| compound | case | functional | remark | result |
|---|---|---|---|---|
| Ar at the coincidence interface of Cu(111) with β-Si3N4(0001) | one solute atom per 0.50 nm², matched at 9:1 surface cells, rotated by 0°, Si3N4 strained by -0.3% and -0.3% | DFT (r2SCAN) | not checked against measurements; an idealized interface, with no sites tried inside the Si3N4; the conductor would break within itself first; the fracture surfaces are metastable; includes a transfer of charge that parted faces wouldn't have | free-surface segregation energy of a substitutional solute in bulk copper, segregated to the Si₃N₄ fracture surface (negative if bound) -6.07 eV |
| Si at the coherent interface of Cu(111) with two sheets of h-BN | one solute atom per 0.66 nm², matched at 1:1 surface cells, rotated by 0°, BN strained by 0.7% and 0.7% | r²SCAN+rVV10 | not checked against measurements; an idealized interface, with no sites tried inside the BN | surface segregation energy, substitutional solute in bulk Cu to the Cu fracture surface, negative if bound -0.47 eV |
| Rh at the coincidence interface of Cu(111) with bcc Ta(110) | one solute atom per 0.78 nm², matched at 14:10 surface cells, rotated by 10.2°, Ta strained by 3.1% and -2.7% | DFT (r2SCAN) | not checked against measurements; an idealized interface, with no sites tried inside the Ta; the conductor would break within itself first | E(solute on Ta fracture surface) − E(substitutional solute in bulk Cu) -1.04 eV |